Calculated properties

the Ti-Pt-Al compound Ti2PtAl3 (space group P6_3/mmc) (+1% (0001) biaxial strain) was studied in MACE-MPA-0 (machine-learned potential), where its total energy per atom referenced to zero strain equals 1.868 meV atom⁻¹ and its mean in-plane stress (negative in compression) equals 1.868 GPa. Within GLLB-SC, Tl2PbBr4 (thallium lead bromide) (space group C2/m) ([100] axis strained uniaxially by -2.4%) is found to have an electron effective mass m* of 0.36 mₑ. Within LDA, Cu2SrGeSb2 (space group P-3m1) is found to have a cell volume per atom of 21.2 Å³ per atom. MgPd5Al4 (space group P4/mmm) (-3% biaxial strain in the (100) plane, other dimensions held) was studied in PET-OMAD-S (machine-learned potential), where its total energy per atom referenced to zero strain equals 24.62 meV atom⁻¹ and its mean in-plane stress (negative in compression) equals -9.888 GPa.